RPBE on r²SCAN geometries gives vacancy-assisted Rh migration in TiSi₂ in Cmcm (Ti-site substitution plus Ti vacancy, a < c < b cell convention, element-rich limits at the elemental phases or spontaneous vacancy onset, ignoring other compounds) (remark: the same calculation in r2SCAN missed its lab check; diffusion in real samples may be far faster) an activation energy of diffusion with equilibrium vacancies, Ti-rich of 6.16 eV and an activation energy of diffusion with equilibrium vacancies, Si-rich of 4.78 eV.
r²SCAN predicts that vacancy-assisted K migration in Os in P6₃/mmc (substituting for Os, as a complex with a vacant Os site) (remark: this method missed its lab check on differences between solutes) has an Ea for diffusion, equilibrium cv of 4.90 eV and an activation energy of diffusion at a fixed vacancy concentration of 1.63 eV.
PBEsol on r²SCAN geometries predicts that vacancy-assisted Y migration in Zr in P6₃/mmc (substituting for Zr, as a complex with a vacant Zr site) (remark: the same calculation in r2SCAN missed its lab check on differences between solutes) has an Ea for diffusion, equilibrium cv of 2.62 eV and an activation energy of diffusion at a fixed vacancy concentration of 0.44 eV.
r²SCAN predicts that Na migration by the vacancy mechanism in Ti in P63/mmc (on Ti's site, paired with a vacancy of Ti) (remark: this method missed its lab check on differences between solutes; a structure wasn't relaxed in its final electronic state) has an Ea for diffusion, equilibrium cv of 2.63 eV and an activation energy of diffusion at a fixed vacancy concentration of 0.29 eV.
RPBE on r²SCAN geometries gives vacancy-assisted Li migration in ScAl in Pm3̄m (substitutional on the Al site, paired with an Al vacancy, chemical potentials limited by the elemental phases or spontaneous vacancy formation, competing compounds neglected) (remark: the same calculation in r2SCAN missed its lab check; the whole cell distorts, so it may depend on the cell's size; an upper bound; diffusion in real samples may be far faster) an activation energy of diffusion with equilibrium vacancies, Sc-rich of 2.99 eV and an activation energy of diffusion with equilibrium vacancies, Al-rich of 3.85 eV.
r²SCAN gives vacancy-assisted Zn migration in RuSi in Pm3̄m (substitutional on the Si site, paired with a Si vacancy, chemical potentials limited by the elemental phases or spontaneous vacancy formation, competing compounds neglected) (remark: this method missed its lab check; may not be converged with the cell's size; diffusion in real samples may be far faster) an activation energy of diffusion with equilibrium vacancies, Ru-rich of 2.28 eV and an activation energy of diffusion with equilibrium vacancies, Si-rich of 2.55 eV.
PBEsol on r²SCAN geometries gives vacancy-assisted Ca migration in TiN in Fm3̄m (substitutional on the Ti site, paired with a Ti vacancy, chemical potentials limited by the elemental phases or spontaneous vacancy formation, competing compounds neglected) (remark: the same calculation in r2SCAN missed its lab check; diffusion in real samples may be far faster) an activation energy of diffusion with equilibrium vacancies, Ti-rich of 6.38 eV and an activation energy of diffusion with equilibrium vacancies, N-rich of 3.84 eV.
optB86b-vdW on r²SCAN geometries predicts that vacancy-assisted Ca migration in Ni₃Si in Pm3̄m (substitutional on the Ni site, paired with a Ni vacancy, chemical potentials limited by the elemental phases or spontaneous vacancy formation, competing compounds neglected) (remark: the same calculation in r2SCAN missed its lab check; diffusion in real samples may be far faster) has an activation energy of diffusion with equilibrium vacancies, Ni-rich of 2.14 eV and an activation energy of diffusion with equilibrium vacancies, Si-rich of 1.54 eV.